{"compound": "4H-SiC", "space_group": "P63mc", "system": "Cr on Si's site", "method": "derived from HSE06, and from the study of a defect (r2SCAN, against HSE06's band edges)", "distance of Cr's acceptor level from the nearer band edge [eV]": 0.46}